Computed values

| formula | functional | RA product [fΩ m²] |
|---|---|---|
| a Σ11(332) grain boundary in Cu with C in hole 1 and C for its roomy atom and S for its tight atom | LDA (CP2K, on a learned potential's structure) | 0.8664 |
| (11$\bar{2}$3)-plane grain boundary in elemental Ru | LDA (SIESTA, unrelaxed, basis: double-ζ polarised) | 0.6329 |
| Σ17(410) grain boundary in Mo with S in hole 1 and its roomy atom taken out and S for its tight atom | LDA (SIESTA, on a learned potential's structure, single-ζ) | 1.062 |
| Σ5(210) boundary of copper with its compressed atomic site left vacant in a cell enlarged by a factor of 2 | LDA (SIESTA, on a learned potential's structure, single-ζ) | 0.1785 |
| Σ11(332) GB in rhodium | r2SCAN (our DFT code, on a learned potential's structure) | 0.3374 |
| Ru (20$\bar{2}$1) grain boundary with O at interstitial site 1 | LDA (SIESTA, unrelaxed, minimal basis) | 0.3641 |
| a Σ5(310) grain boundary in Cu with C in hole 1 | r2SCAN (our DFT code, on a learned potential's structure) | 0.6202 |
| 2-fold supercell of the (10$\bar{1}$2) grain boundary in ruthenium with sulfur replacing the host atoms at both the open site and the compact site | r2SCAN (our DFT code, on a learned potential's structure) | 0.898 |